With DFT-r2SCAN, we obtain for an O atom (bonded to 2 In and 1 Ga at 1.85 to 2.09 Å) in a-In–Ga–Zn–O with cation ratio In:Ga:Zn = 1:2:1 (defect-free, melt-quenched sample 5) (remark: such values missed their lab check; a learned potential made the glass) a quadrupole coupling C_Q of ¹⁷O of 4.26 MHz and a field-gradient asymmetry η of 0.31.

Calculations on the etch step (*O)3SiF + HF(g) + HF(g) → (*O)2SiF2 + *OH + HF(g) (HF breaking the Si-O back bond, with a second HF as the proton's relay) on OH-covered SiO2 (101) surface (α-cristobalite model) with 4.9 (Si-O)3Si-OH groups per nm² (A = 1.63 nm² per surface cell) with ωB97M-V//r²SCAN+rVV10 with a CCSD(T) cluster correction (remark: not checked against measurements) yield a co-adsorption energy of both molecules before reaction (negative if bound) of -1.12 eV, a reaction energy (from the separated reactants to the separated products) of 0.17 eV and a reaction energy (from the separated reactants to the adsorbed products, before desorption) of -0.17 eV.